## gas-phase dissociation AlMe(SMe) → Al(SMe) + CH3
ωB97M-V//ωB97X-D3(BJ) results
remark: not checked against measurements
BDE at 0 K: 1.60 eV

## Al2 Ca1 Ge2 in P-3m1, after r2SCAN structural relaxation
HSE results
remark: its Fermi surface is small, so slight doping could change this greatly
mean Fermi velocity v_F: 3.33 ×10⁵ m/s

## otherwise clean Si(001)-2×1, reaction SiH2* → SiH* + H* (decomposition of an adsorbed fragment; the group's H moves to a surface Si atom that is bonded to its site) bridging neighbouring atoms of two dimers in one row (Si and Si), 2.36 nm² cell
transition-state theory on RPBE//r2SCAN+rVV10 results
remark: r2SCAN+rVV10 missed its lab check on barriers; the reference surface relaxed to a lower form
log10 of the rate constant in s⁻¹ at 400 °C: 7.6
log10 of the rate constant in s⁻¹ at 600 °C: 8.9
log10 of the rate constant in s⁻¹ at 800 °C: 9.7
log10 of the rate constant in s⁻¹ at 1000 °C: 10.2

## elementary step CNC(CH3)NCHO* + * → CNC(CH3)NCO* + H* on Ir(111)
rev-vdW-DF2 results
C-H separation at the saddle point for the dissociating bond: 1.26 angstrom
magnitude of the imaginary vibrational wavenumber at the saddle point, slab kept rigid: 39 cm-1
q_ads(TS), net Bader charge: -0.52 e
ZPE difference between transition state and initial state: -0.12 eV

## bare Cu(111), HfCl4 adsorbed on a full inhibitor layer of benzenethiol (bound by PhSH → C6H5S* + ½ H2; 5.4 per nm²), less one molecule per cell,, 1.48 nm² cell, gas at 10 Pa
transition-state theory on optB88-vdW//r2SCAN+rVV10 results
remark: not checked against measurements; with estimated vibrations
log₁₀ of the equilibrium fractional surface coverage of the undissociated molecule at 250 °C, reactions excluded: -9.1

## w-Al0.67Sc0.33N with Zn at 12.5% of the metal sites and charge-balancing vacancies at 4.17% of the N sites, σ = 0, Al26Sc16Zn6N46 SQS (one configuration), homogeneous P reversal, wurtzite → h-BN-like → inverted wurtzite
HSE06 on r2SCAN+rVV10 geometries results
calculated bandgap energy (at the transition state): 1.53 eV

## vapor-phase ligand metathesis of AlCl3 with Al(C2H5)3 giving Al(C2H5)Cl2 and Al(C2H5)2Cl
PW6B95-D3(BJ)//ωB97X-D3(BJ) results
remark: not checked against measurements
enthalpy change of the reaction at 298 K: -40.0 kJ/mol

## MoF2* → MoF* + F* on Mo(110) precovered with 3.6 F/nm², slab area 1.12 × 10⁻¹⁴ cm² per cell
harmonic transition-state theory on RPBE//rev-vdW-DF2 results
base-10 logarithm of the forward reaction rate constant in s⁻¹ at 200 °C: 2.6
base-10 logarithm of the forward reaction rate constant in s⁻¹ at 300 °C: 4.5
base-10 logarithm of the forward reaction rate constant in s⁻¹ at 400 °C: 5.8
log10 of the reverse rate constant in s⁻¹ at 300 °C, per site at unit coverages: 3.9